Simulation summary

| Crystal | Symmetry | System | Theory | Result |
|---|---|---|---|---|
| beta-WB | Cmcm | -1.6% uniaxial strain along [010] | HISS+SOC | density of electronic states g(E) within roughly 0.2 eV on either side of the Fermi level 0.301 states/eV per atom; mean carrier speed at the Fermi energy 7.926 10⁵ m/s; E_strained − E_unstrained 3.609 meV/atom; axial stress under uniaxial loading (tensile positive) -7.700 GPa |
| Ta4SnC2Se | P-6m2 | +1.5% [1-100] uniaxial strain | DFT-PBEsol | density of electronic states g(E) within roughly 0.2 eV on either side of the Fermi level 0.376 states/eV per atom; axial stress under uniaxial loading (tensile positive) 3.013 GPa |
| PtSi (platinum silicide) | P63/mmc | - | DFT-PBEsol | density of electronic states g(E) within roughly 0.2 eV on either side of the Fermi level 0.349 states/eV per atom; mean carrier speed at the Fermi energy 8.861 10⁵ m/s; arithmetic mean of the Voigt and Reuss shear moduli 57.90 GPa; E_VRH 158.4 GPa; single-crystal elastic constant C11 245.4 GPa; single-crystal elastic constant C12 190.8 GPa |
| intermetallic Fe2PtNi5 | Cmmm | (001) in-plane biaxial strain of +1.5% | DFT-r2SCAN | density of electronic states g(E) within roughly 0.2 eV on either side of the Fermi level 0.609 states/eV per atom; DOS spin polarization near E_F -53.85 %; largest single-site spin moment (m_max) 3.232 μ_B |
| GdPdAl | P-62m | - | PBEsol+SOC | density of electronic states g(E) within roughly 0.2 eV on either side of the Fermi level 0.755 states/eV per atom; largest single-site spin moment (m_max) 6.769 μ_B; largest orbital moment magnitude on any atom 0.046 μ_B |
| intermetallic Mg4Rh2IrAu | R-3m | - | DFT-HSE06 | density of electronic states g(E) within roughly 0.2 eV on either side of the Fermi level 0.295 states/eV per atom |
| Sr2Zn3Al | P-6m2 | +2% biaxial strain in the (11-20) plane | v2-sregTM | density of electronic states g(E) within roughly 0.2 eV on either side of the Fermi level 0.657 states/eV per atom |
| InAlPSb | P21/m | (001) in-plane biaxial strain of -2% | DFT-r2SCAN | density of electronic states g(E) within roughly 0.2 eV on either side of the Fermi level 0.282 states/eV per atom; mean in-plane stress (negative in compression) -2.320 GPa |
| La3Sn4Ge2 (lanthanum tin germanide) | C2/m | lattice fixed to that of La3Al4Ge2 | DFT-HSE06 | density of electronic states g(E) within roughly 0.2 eV on either side of the Fermi level 0.507 states/eV per atom |
| Hf3S4Te2 | P3m1 | - | r2SCAN+D3(BJ) | density of electronic states g(E) within roughly 0.2 eV on either side of the Fermi level 0.189 states/eV per atom |
| Ca2YO3 (calcium yttrium oxide) | P-3m1 | - | DFT (LDA) | density of electronic states g(E) within roughly 0.2 eV on either side of the Fermi level 0.175 states/eV per atom |
| Ir2PdSi2 | P4/mbm | - | rMS-RPBEl | density of electronic states g(E) within roughly 0.2 eV on either side of the Fermi level 0.336 states/eV per atom |